Calculated properties

Within transition-state theory on rev-vdW-DF2//r²SCAN+rVV10, the reaction [C6H5N]H* + Hf(NMe2)4 → [C6H5N]Hf(NMe2)3* + HNMe2 (Hf(NMe2)4 = tetrakis(dimethylamido)hafnium) at a full inhibitor layer of aniline (bound by aniline + OH* → C6H6N* + H2O; 4.6 per nm²), less one molecule per cell, on OH-terminated monoclinic HfO2(-111) (2.3 terminal and 2.3 bridging OH nm⁻²) (lateral cell area 1.31 nm², under 10 Pa of gas) (remark: not checked against measurements; from a constrained structure, not a true saddle; the final products' energy is unknown; with estimated vibrations) is found to have a log₁₀ of the net reaction rate per surface site (s⁻¹) at 150 °C, side reactions ignored of -52.5, a log₁₀ of the net reaction rate per surface site (s⁻¹) at 250 °C, side reactions ignored of -44.1 and a log₁₀ of the net reaction rate per surface site (s⁻¹) at 350 °C, side reactions ignored of -38.4.